Simulation summary

PBE run on In in R-3m, neutral monovacancy (V_In), 27-atom supercell, referenced to the pure elements (remark: doubtful) finished: formation energy = 0.5 eV [experimental value: In (I4/mmm): vacancy formation energy = 0.48 eV (positron angular correlation)]
r2SCAN run on (11-20)-oriented AlB2-type CaGa₂ surface, thickness t = 8.6 Å finished: work function = 4.0 eV
r2SCAN+rVV10 run on Pb₃Sn₃S₃Te₂Se in Cm, neutral sulfur-on-lead antisite defect (S_Pb) (site 2 of 2), 36-atom supercell finished: computed widest gap near the Fermi level = 0.290 eV, computed gap between filled and empty levels = 0.290 eV
r2SCAN run on (11-20)-oriented PbCdSeTe surface in R3m, thickness t = 6.4 Å finished: mean distance to the nearest neighbour = 2.760 Å, distance between the film's outermost nuclei = 5.275 Å, shortest distance between two atoms = 2.630 Å